Simulation summary

Pt2Pd5 (C2/m), -1% (001) biaxial strain
functional: PBEsol
volume: 14.5 Å³/atom

Pd4Cd3Al (I4/mmm)
functional: MACE-MPA-0 (machine-learned potential)
volume: 16.8 Å³/atom

In4Ga3P5As2 (R3m)
functional: r2SCAN
volume: 19.6 Å³/atom

Cu2ZnSiS2Se2 (Fmm2), under 8 GPa pressure
functional: optPBE-vdW
volume: 18.6 Å³/atom

CuCr5Se8 (F-43m)
functional: r2SCAN
volume: 20.6 Å³/atom

Heusler TaCo2Al, +1% (110) biaxial strain
functional: PBEsol
volume: 12.9 Å³/atom

TiRu6Al5 (Cmmm)
functional: r2SCAN
volume: 13.5 Å³/atom

Y4Sb3Bi (Cmmm)
functional: PET-OMat-S (machine-learned potential)
volume: 30.4 Å³/atom